Simulation summary

In5CoMg (space group No. 123) by r2SCAN -> Co–In nearest-neighbor distance 2.69 angstrom, Mg–In nearest-neighbor distance 3.18 angstrom
C11H9Cl2N3O5 (space group No. 2) by r²SCAN+rVV10 -> H–N nearest-neighbor distance 1.02 angstrom, C–H nearest-neighbor distance 1.08 angstrom, O–N nearest-neighbor distance 1.22 angstrom, C–N nearest-neighbor distance 1.32 angstrom, C–O nearest-neighbor distance 1.35 angstrom, shortest C–C bond length 1.38 angstrom
UPtGe (space group Pnma) by r2SCAN -> Pt–Ge nearest-neighbor distance 2.56 angstrom, U–Pt nearest-neighbor distance 2.98 angstrom
PaMnCsSe3 (space group No. 63) by r²SCAN+rVV10 -> Mn–Se nearest-neighbor distance 2.51 angstrom, Pa–Se nearest-neighbor distance 2.85 angstrom, Cs–Se nearest-neighbor distance 3.59 angstrom
YNb2Pd9 (space group P4/mmm) by r2SCAN -> Nb–Pd nearest-neighbor distance 2.73 angstrom, shortest Pd–Pd bond length 2.77 angstrom, Y–Pd nearest-neighbor distance 2.82 angstrom
GaYLa (space group No. 129) by r2SCAN -> Y–Ga nearest-neighbor distance 3.05 angstrom, La–Ga nearest-neighbor distance 3.13 angstrom
Sn2Ru3S2 (space group No. 166) by r2SCAN -> Ru–S nearest-neighbor distance 2.31 angstrom, Ru–Sn nearest-neighbor distance 2.77 angstrom
Ga8InAg6 (space group No. 148) by r2SCAN -> shortest Ga–Ga bond length 2.65 angstrom, Ag–Ga nearest-neighbor distance 2.69 angstrom, Ag–In nearest-neighbor distance 2.93 angstrom